Calculated properties

[PBE] Sb₃As (R3̄m), +1.5% biaxial strain in the (0001) plane: cell length a = 8.640 Å, c = 11.19 Å
[HSE06] Ga₂PN (P4̄m2): calculated band gap = 0.33 eV
[PET-MAD-S 1.6 (machine-learned potential)] ordered PbS₀.₆Se₀.₄ (Imm2): mean atomic volume = 28.0 Å^3/atom
[PBEsol] FeB-type TiSi (Pnma), (010) surface, 5.5 Å film: electronic DOS in a window of about ±0.2 eV centered on the Fermi energy = 0.615 states/eV per atom
[PET-MAD-S 1.6 (machine-learned potential)] AlB₃N₄ (P6̄m2) (remark: doubtful: it includes the strain energy of another functional's geometry): enthalpy of formation = -0.70 eV/atom
[SevenNet-0 (machine-learned potential)] ordered LuTa₀.₅Nb₀.₅O₄ (P2) (remark: doubtful: it relaxed to a cell whose proportions differ from the given one's by over 8%): enthalpy of formation = -3.24 eV/atom
[PBEsol] HgTe (F-43m), (110) surface, 9.4 Å film: electron affinity = 4.44 eV; vs measured: HgTe (F-43m): electron affinity 5.5 eV
[PBE] B20 nickel monosilicide: electronic DOS in a window of about ±0.2 eV centered on the Fermi energy = 0.349 states/eV per atom
[r2SCAN] rock-salt RbF (Fm-3m), (001) surface, 5.7 Å film: electron affinity = 0.41 eV
[PBEsol] InGa2N3 (Cmc21), (100) surface, 9.9 Å film: average nearest-neighbor distance = 1.934 Å, vertical distance between the film's topmost and bottommost nuclei = 8.499 Å, smallest interatomic separation = 1.837 Å
[HSE06+D3(BJ)-ATM] LaYAl2O6 (R32), Ge substituting for Al, 1 in 8: calculated width of the largest electronic gap close to EF = 5.929 eV, calculated energy gap between occupied and unoccupied states = 0.000 eV
[PBEsol] FeCo₂ (I4/mmm), (0 0 1) facet, film thickness 21.3 Å: calculated band gap = 0.00 eV